{"compound": "dissociation of adsorbed Al(C2H5)3 into adsorbed Al(C2H5)2 and C2H5 on the Al-terminated θ-CuAl2(001) surface bearing 1.1 hfac per nm²", "system": "1.83 nm² cell, hfac: hexafluoroacetylacetonate", "method": "harmonic transition-state theory on optB88-vdW//rev-vdW-DF2", "remark": "the same calculation in rev-vdW-DF2 missed its lab check on clean surfaces' barriers; the surface itself rearranges; may be too fast, as any rise to the separated fragments isn't counted", "log10 kf(200 °C) in s⁻¹": 9.4, "log10 kf(300 °C) in s⁻¹": 9.9, "log10 kf(400 °C) in s⁻¹": 10.2, "base-10 logarithm of the reaction probability per incident gas molecule at 300 °C, if not blocked by the layer": 0.0}
{"compound": "N2H4(ads) → NH2NH(ads) + H(ads) on Mo(321) at a CH2CHCH2 precoverage of 2.7 nm⁻²", "system": "slab cell with a surface area of 1.11 nm²", "method": "harmonic transition-state theory on RPBE//rev-vdW-DF2", "remark": "the layer rearranges into a higher form than its reference, and a lower one may exist", "log10 kf(200 °C) in s⁻¹": 9.1, "log10 kf(300 °C) in s⁻¹": 9.7, "log10 kf(400 °C) in s⁻¹": 10.2}
{"compound": "the reaction Ru(Me-amd)2(CO)2* → Ru(CH3NC(CH3)NCH2)(Me-amd)(CO)2* + H* on Ru(0001) precovered with 13.2 Al per nm²", "system": "1.59 nm² cell, Me-amd: N,N'-dimethylacetamidinate", "method": "harmonic transition-state theory on r²SCAN+rVV10//rev-vdW-DF2", "remark": "the same calculation in rev-vdW-DF2 missed its lab check on clean surfaces' barriers; the barrier may be too high, as the path starts above the reactants' lowest state; the surface itself rearranges; the layer rearranges into a higher form than its reference, and a lower one may exist; the search may have missed a lower arrangement of the layer; may be too fast, as any rise to the separated fragments isn't counted", "log10 kf(200 °C) in s⁻¹": -5.7, "log10 kf(300 °C) in s⁻¹": -2.5, "log10 kf(400 °C) in s⁻¹": -0.3, "log10 γ at 300 °C, γ = reaction probability per gas-surface collision": -4.6}
{"compound": "elementary step Mo(C6H6)2* → Mo(C6H6)* + C6H6* on the Si-terminated tetragonal MoSi2(112) slab bearing 15.7 additional Si adatoms per nm²", "system": "slab cell with a surface area of 1.65 nm²", "method": "harmonic transition-state theory on r²SCAN+rVV10//rev-vdW-DF2", "remark": "the same calculation in rev-vdW-DF2 missed its lab check on clean surfaces' barriers; the search may have missed a lower arrangement of the layer; the layer is metastable; the path may rise further; only an estimate, as no saddle converged; may be too fast, as any rise to the separated fragments isn't counted", "log10 kf(200 °C) in s⁻¹": 8.0, "log10 kf(300 °C) in s⁻¹": 8.6, "log10 kf(400 °C) in s⁻¹": 9.1, "log10 γ at 300 °C, γ = reaction probability per gas-surface collision": 0.0}
{"compound": "*Ni(CO)4 decomposition to *Ni(CO)3 + *CO over the Si-terminated (111) facet of NiSi2 already covered by 15.6 Ni adatoms per nm²", "system": "slab cell with a surface area of 1.15 nm²", "method": "harmonic transition-state theory on optB88-vdW//rev-vdW-DF2", "remark": "the same calculation in rev-vdW-DF2 missed its lab check on clean surfaces' barriers; an adsorbed state may be short-lived; it may split as it lands; the saddle is mainly another motion than the bond's breaking", "log10 kf(200 °C) in s⁻¹": 11.4, "log10 kf(300 °C) in s⁻¹": 11.6, "log10 kf(400 °C) in s⁻¹": 11.7}
{"compound": "the reaction Ni(dmap)* → Ni* + dmap* on Al-terminated Ni2Al3(10-11)", "system": "dmap: 1-dimethylamino-2-propoxide", "method": "harmonic transition-state theory on r²SCAN+rVV10//rev-vdW-DF2", "remark": "the same calculation in rev-vdW-DF2 missed its lab check on barriers; an earlier saddle may be higher", "log10 kf(200 °C) in s⁻¹": 2.9, "log10 kf(300 °C) in s⁻¹": 4.6, "log10 kf(400 °C) in s⁻¹": 5.8, "log10 of the backward rate constant in site⁻¹ s⁻¹ at 300 °C and unit coverages": 7.9}
{"compound": "cleavage of hydrogen from surface-bound CH2CH(CH2)NH, with CH2CH(CH2)N and H both staying adsorbed, on NiAl(100) terminated by aluminum", "method": "harmonic transition-state theory on RPBE//rev-vdW-DF2", "log10 kf(200 °C) in s⁻¹": -3.2, "log10 kf(300 °C) in s⁻¹": -0.3, "log10 kf(400 °C) in s⁻¹": 1.8, "log10 of the backward rate constant in site⁻¹ s⁻¹ at 300 °C and unit coverages": 1.3}
{"compound": "the reaction SiH3Cl* → SiH3* + Cl* on Ni/Si-terminated NiSi(111) precovered with 2.6 PF3 per nm²", "system": "1.16 nm² cell", "method": "harmonic transition-state theory on optB88-vdW//rev-vdW-DF2", "remark": "the same calculation in rev-vdW-DF2 missed its lab check on clean surfaces' barriers; an adsorbed state may be short-lived", "log10 kf(200 °C) in s⁻¹": 5.4, "log10 kf(300 °C) in s⁻¹": 6.5, "log10 kf(400 °C) in s⁻¹": 7.3}
{"compound": "the reaction SiH3CH3* → CH3* + SiH3* on Co/Si-terminated CoSi(100) precovered with 1.9 (EtCp) per nm²", "system": "1.56 nm² cell", "method": "harmonic transition-state theory on RPBE//rev-vdW-DF2", "remark": "it may split as it lands", "log10 kf(200 °C) in s⁻¹": 1.7, "log10 kf(300 °C) in s⁻¹": 3.5, "log10 kf(400 °C) in s⁻¹": 4.7}
{"compound": "Si3H8* → SiH3SiH2* + SiH3* on Si-terminated Mo3Si(110) with 3.7 N(CH3)2 nm⁻² preadsorbed", "system": "slab cell with a surface area of 1.35 nm²", "method": "harmonic transition-state theory on RPBE//rev-vdW-DF2", "remark": "the layer rearranges into a higher form than its reference, and a lower one may exist; an adsorbate has partly split; the search may have missed a lower arrangement of the layer", "log10 kf(200 °C) in s⁻¹": 8.5, "log10 kf(300 °C) in s⁻¹": 9.2, "log10 kf(400 °C) in s⁻¹": 9.7, "log10 of the backward rate constant in site⁻¹ s⁻¹ at 300 °C and unit coverages": 6.6}
{"compound": "the reaction PF3* → PF2* + F* on Al/Ru-terminated RuAl(110)", "method": "harmonic transition-state theory on r²SCAN+rVV10//rev-vdW-DF2", "remark": "the same calculation in rev-vdW-DF2 missed its lab check on barriers; the slab's lower magnetic state isn't used", "log10 kf(200 °C) in s⁻¹": 5.9, "log10 kf(300 °C) in s⁻¹": 7.2, "log10 kf(400 °C) in s⁻¹": 8.1, "log10 of the backward rate constant in site⁻¹ s⁻¹ at 300 °C and unit coverages": 2.7, "log10 γ at 300 °C, γ = reaction probability per gas-surface collision": 0.0}
{"compound": "surface reaction Si2Cl6(ads) → 2 SiCl3(ads) on Si-terminated C54-TiSi2(111) with 1.7 C6H6 per nm² coadsorbed", "system": "slab cell with a surface area of 1.82 nm²", "method": "harmonic transition-state theory on RPBE//rev-vdW-DF2", "remark": "only an estimate, as no saddle converged; may be too fast, as any rise to the separated fragments isn't counted; the reactant is unbound in this method, so this means little", "log10 kf(200 °C) in s⁻¹": -0.7, "log10 kf(300 °C) in s⁻¹": 1.6, "log10 kf(400 °C) in s⁻¹": 3.3}
{"compound": "decomposition of adsorbed CH3CO to adsorbed CH3 and adsorbed CO on Rh(111) with 11.9 preadsorbed O atoms per nm²", "system": "slab cell with a surface area of 1.01 nm²", "method": "harmonic transition-state theory on rev-vdW-DF2", "remark": "this method missed its lab check on clean surfaces' barriers", "log10 kf(200 °C) in s⁻¹": -0.7, "log10 kf(300 °C) in s⁻¹": 1.7, "log10 kf(400 °C) in s⁻¹": 3.4, "log10 of the backward rate constant in site⁻¹ s⁻¹ at 300 °C and unit coverages": -2.2}
{"compound": "the reaction Ti(N(CH3)2)Cl2* → TiCl2* + N(CH3)2* on Si/Ti-terminated Ti5Si3(0001)", "method": "harmonic transition-state theory on r²SCAN+rVV10//rev-vdW-DF2", "remark": "the same calculation in rev-vdW-DF2 missed its lab check on barriers; run without spin, with rev-vdW-DF2's change with spin added; the program warned about an electronic state", "log10 kf(200 °C) in s⁻¹": 5.8, "log10 kf(300 °C) in s⁻¹": 7.0, "log10 kf(400 °C) in s⁻¹": 7.8, "log10 of the backward rate constant in site⁻¹ s⁻¹ at 300 °C and unit coverages": 7.3}
{"compound": "reaction Hf(NH2)Cp2* → HfCp2* + NH2* on Hf/N-terminated HfN(100)", "method": "harmonic transition-state theory on rev-vdW-DF2", "remark": "this method missed its lab check on barriers", "log10 kf(200 °C) in s⁻¹": -0.1, "log10 kf(300 °C) in s⁻¹": 2.2, "log10 kf(400 °C) in s⁻¹": 3.8, "log10 of the backward rate constant in site⁻¹ s⁻¹ at 300 °C and unit coverages": 7.8}
{"compound": "reaction Ir(hfac)(CO)2* + H* → Ir(CO)2* + Hhfac* on Ir(211)", "system": "Hhfac: hexafluoroacetylacetone (enol), hfac: hexafluoroacetylacetonate", "method": "harmonic transition-state theory on RPBE//rev-vdW-DF2", "remark": "the path may rise further; only an estimate, as no saddle converged", "lg(kf/s⁻¹) at 200 °C, site-normalised, unit coverages": 0.6, "lg(kf/s⁻¹) at 300 °C, site-normalised, unit coverages": 2.9, "lg(kf/s⁻¹) at 400 °C, site-normalised, unit coverages": 4.5, "log10 of the backward rate constant in site⁻¹ s⁻¹ at 300 °C and unit coverages": -1.2}
{"compound": "elementary step *CH3NH → *CH3N + *H over Sc/Si-terminated ScSi(010) (lattice parameters ordered c < a < b)", "method": "harmonic transition-state theory on r²SCAN+rVV10//rev-vdW-DF2", "remark": "the same calculation in rev-vdW-DF2 missed its lab check on barriers", "log10 kf(200 °C) in s⁻¹": -3.3, "log10 kf(300 °C) in s⁻¹": -0.6, "log10 kf(400 °C) in s⁻¹": 1.4, "log10 of the backward rate constant in site⁻¹ s⁻¹ at 300 °C and unit coverages": 2.8}
{"compound": "surface dissociation step PF2* + * → PF* + F* on Co/Si-terminated CoSi2(110)", "method": "harmonic transition-state theory on RPBE//rev-vdW-DF2", "log10 kf(200 °C) in s⁻¹": 6.3, "log10 kf(300 °C) in s⁻¹": 7.5, "log10 kf(400 °C) in s⁻¹": 8.4, "log10 of the backward rate constant in site⁻¹ s⁻¹ at 300 °C and unit coverages": 2.0}
{"compound": "the reaction Ta(CH3)2(NH)Cl* → Ta(CH3)(NH)Cl* + CH3* on N-terminated ε-TaN(10-11)", "method": "harmonic transition-state theory on rev-vdW-DF2", "remark": "this method missed its lab check on barriers", "log10 kf(200 °C) in s⁻¹": 6.7, "log10 kf(300 °C) in s⁻¹": 7.9, "log10 kf(400 °C) in s⁻¹": 8.8, "log10 of the backward rate constant in site⁻¹ s⁻¹ at 300 °C and unit coverages": 1.5}
{"compound": "HCO* → CH* + O* on Si-terminated ZrSi2(021) (c < a < b)", "method": "harmonic transition-state theory on RPBE//rev-vdW-DF2", "remark": "no saddle was found on the path", "log10 kf(200 °C) in s⁻¹": 5.7, "log10 kf(300 °C) in s⁻¹": 7.0, "log10 kf(400 °C) in s⁻¹": 8.0, "log10 of the backward rate constant in site⁻¹ s⁻¹ at 300 °C and unit coverages": -8.7}
{"compound": "elementary step Pt(PF3)* + * → Pt* + PF3* on Pt(111)", "method": "harmonic transition-state theory on RPBE//rev-vdW-DF2", "log10 kf(200 °C) in s⁻¹": 3.4, "log10 kf(300 °C) in s⁻¹": 5.0, "log10 kf(400 °C) in s⁻¹": 6.1, "log10 of the backward rate constant in site⁻¹ s⁻¹ at 300 °C and unit coverages": 9.7}
{"compound": "reaction Zr(CH3)* → Zr(CH2)* + H* on Al-terminated D023-ZrAl3(110)", "method": "harmonic transition-state theory on r²SCAN+rVV10//rev-vdW-DF2", "remark": "the same calculation in rev-vdW-DF2 missed its lab check on barriers; the barrier may be too low, as DFT didn't follow the whole path", "log10 kf(200 °C) in s⁻¹": 2.6, "log10 kf(300 °C) in s⁻¹": 4.1, "log10 kf(400 °C) in s⁻¹": 5.1, "log10 of the backward rate constant in site⁻¹ s⁻¹ at 300 °C and unit coverages": 6.9}
{"compound": "reaction Al(CH3CH(CH2)CH3)2* → Al(CH3CH(CH2)CH3)* + CH3CH(CH2)CH3* on Al/Cu-terminated η2-CuAl(001) (axes b < c < a)", "method": "harmonic transition-state theory on rev-vdW-DF2", "remark": "this method missed its lab check on barriers", "log10 kf(200 °C) in s⁻¹": 10.2, "log10 kf(300 °C) in s⁻¹": 10.7, "log10 kf(400 °C) in s⁻¹": 11.0, "log10 of the backward rate constant in site⁻¹ s⁻¹ at 300 °C and unit coverages": 8.1}
{"compound": "Mo(HBr)NBr3* dissociation to MoNBr3* + HBr* on β-Mo2N(001) (Mo/N termination)", "method": "harmonic transition-state theory on optB88-vdW//rev-vdW-DF2", "remark": "the same calculation in rev-vdW-DF2 missed its lab check on barriers; the program warned about an electronic state; no saddle was found on the path", "log10 kf(200 °C) in s⁻¹": 10.1, "log10 kf(300 °C) in s⁻¹": 10.9, "log10 kf(400 °C) in s⁻¹": 11.4, "log10 of the backward rate constant in site⁻¹ s⁻¹ at 300 °C and unit coverages": 9.5}
{"compound": "reaction Si3H8* → SiH3SiH2* + SiH3* on Ni-terminated δ-Ni2Si(100) (axes b < a < c) precovered with 5.7 Cl per nm²", "system": "slab cell with a surface area of 1.05 nm²", "method": "harmonic transition-state theory on rev-vdW-DF2", "remark": "this method missed its lab check on clean surfaces' barriers; an adsorbed state may be short-lived; it may split as it lands; only an estimate, as no saddle converged", "log10 kf(200 °C) in s⁻¹": 4.1, "log10 kf(300 °C) in s⁻¹": 5.5, "log10 kf(400 °C) in s⁻¹": 6.5}
{"compound": "elementary step SiH2(CH3)2* + * → SiH(CH3)2* + H* on W(110)", "method": "harmonic transition-state theory on optB88-vdW//rev-vdW-DF2", "remark": "the same calculation in rev-vdW-DF2 missed its lab check on barriers; it probably has a faster way to split", "log10 kf(200 °C) in s⁻¹": 12.5, "log10 kf(300 °C) in s⁻¹": 12.6, "log10 kf(400 °C) in s⁻¹": 12.6, "log10 of the backward rate constant in site⁻¹ s⁻¹ at 300 °C and unit coverages": 10.7, "log10 γ at 300 °C, γ = reaction probability per gas-surface collision": 0.0}